TaB2 (P6/mmm), Mn on B's site | RPBE on r²SCAN geometries (remark: not checked against measurements) | defect formation energy of dissolved Mn, chemical potentials fixed by bulk Mn and bulk B 1.18 eV
diamond (carbon), pair made of a substitutional Si atom and a lattice vacancy, μ_tot(q = 0) = 2 μB, μ_tot(q = -1) = 1 μB | r²SCAN (remark: such values missed their lab check) | relaxation energy in charge state 0, from the equilibrium geometry of charge state -1 0.06 eV | HR factor, q = 0, starting at the q = -1 geometry 0.53 | ħΩ (charge 0, 0/-1 configuration coordinate) 104 meV | relaxation energy in charge state -1, from the equilibrium geometry of charge state 0 0.04 eV | HR factor, q = -1, starting at the q = 0 geometry 0.46 | ħΩ (charge -1, 0/-1 configuration coordinate) 97 meV